Computed values

DFT (r2SCAN) run on Sn substituting for Al at the Σ3 (112)[1-10] symmetric tilt grain boundary in CsCl-type NiAl, 4.98 solute atoms per nm² finished: min. Sn-Ni interatomic distance, d_min = 2.48 angstrom, min. Sn-Al interatomic distance, d_min = 2.98 angstrom, Bader charge qB of the Sn impurity = 0.19 e, change in grain boundary normal expansion with respect to the clean boundary = 0.22 angstrom